DFT results

DFT-HSE06 predicts that EuHfF7 [P21] has a calculated least direct gap of 5.12 eV.
DFT-HSE06 gives RbZnPS4 [P21/m] a calculated least direct gap of 3.32 eV and a calculated band gap with spin-orbit coupling of 3.21 eV.
DFT-HSE06 gives LiNd2FeO6 [R-3] (remark: 4f levels left out) a calculated least direct gap of 2.76 eV.
DFT-HSE06 predicts that BiCdO3 [#146] has a calculated least direct gap of 2.37 eV, a calculated band gap with spin-orbit coupling of 1.76 eV and a calculated least direct gap with spin-orbit coupling of 2.33 eV.
DFT-HSE06 predicts that ZnPdBr6 [#12] has a calculated least direct gap of 1.32 eV and a calculated band gap with spin-orbit coupling of 1.18 eV.
DFT-HSE06 predicts that K4Fe2O5 [#14] has a calculated least direct gap of 4.40 eV.
DFT-HSE06 predicts that CrBr2F2 [#65] has a calculated least direct gap of 1.07 eV.
DFT-HSE06 gives CdMn3Br8 [#166] a calculated least direct gap of 3.78 eV.